Simulation summary

With MGGAC, we obtain for wurtzite ZnSe (P63mc) (-2.25% uniaxial strain along [1-100]) an orientationally averaged effective hole mass (harmonic average) of 0.452 m_0. Experiment gives unstrained ZnSe (zincblende, F-43m) a hole mass of 0.6 m_e (300 K).
Calculations on rhombohedral Ge$_7$S$_2$SeTe$_4$ (#160) with vdW-DF-C09 (remark: doubtful: the gap is so narrow that the bands may be inverted) yield an orientationally averaged effective hole mass (harmonic average) of 0.286 m_0.
With optPBE-vdW, we obtain for triclinic HfS$_5$TeZr$_2$ (#1) an orientationally averaged effective hole mass (harmonic average) of 0.364 m_0.
Calculations on SrGeF (R-3m) with PBEsol+D3 yield an orientationally averaged effective hole mass (harmonic average) of 1.030 m_0, a G$_{VRH}$ of 37.08 GPa, a Young's modulus E in the Hill approximation of 92.74 GPa, an elastic stiffness coefficient c$_{11}$ of 116.7 GPa and an elastic stiffness coefficient c$_{12}$ of 44.44 GPa.